Calculated properties

## a free-standing (-101) film of 8 cation layers cut from monoclinic (P21/c) Hf0.5Zr0.5O2, Hf and Zr in alternate planes, at +1.5% biaxial strain, bare
r2SCAN+rVV10 results
remark: not checked against measurements
bulk stress σxx at the same strain (x along the 5.29 Å in-plane cell edge, tension positive): 5.89 GPa
bulk in-plane stress normal to the 5.29 Å cell axis at the film's strain (negative if compressive): 5.41 GPa
absolute in-plane shear stress of the equally strained bulk along the 5.29 Å lattice vector: 0.02 GPa
tensile (+) or compressive (−) surface stress along the cell's 5.29 Å axis: -4.14 N/m
in-plane surface stress normal to the 5.29 Å lattice vector (positive = tensile): 1.45 N/m
magnitude of the surface shear stress along the 5.29 Å cell edge: 0.02 N/m